{"formula": "strontium monoaluminate", "sg": "C2, monoclinic", "xc": "r2SCAN meta-GGA", "Fröhlich coupling α of the electrons": 3.21, "binding of the electrons' large polaron [meV]": 157.6, "mass of the electrons' large polaron [mₑ]": 0.870, "mean energy of the longitudinal polar phonons [meV]": 47, "electronic permittivity behind the polarons": 2.75, "static permittivity behind the polarons": 10.6}
{"formula": "radium iron arsenide RaFe2As2", "sg": "I4/mmm, tetragonal", "case": "double counting: fixed, bands: r2scan, kelvin: 600", "xc": "r2SCAN+DMFT at 600 K with a fixed double counting", "resistivity's change with a tenth of the assumed scattering rate [%]": 16, "paramagnet's electronic thermal conductivity at 600 K by DMFT [W/(m K)]": 5.4}